Computed values

optB88-vdW//r2SCAN+rVV10 predicts that the reaction SiMe3(NMe2) → C5H14NSi* + H* (by C-H scission, on the surface's metal atoms; SiMe3(NMe2) = (dimethylamino)trimethylsilane) on (0001)-oriented Ru with a (2×2) superstructure of hcp-bound O (one O per four surface Ru atoms) (surface cell area 1.01 nm²) (remark: not checked against measurements) has a reaction energy (from the separated reactants to the adsorbed products) of -0.74 eV.

RPBE//rev-vdW-DF2 predicts that the reaction Mo(EtCp)2* → Mo(cyclo[C(CH2CH2)CHCHCHCH])(EtCp)* + H* on Mo(110) (remark: this method puts whole depositions too far uphill) has a reaction energy (each species adsorbed separately) of 0.10 eV.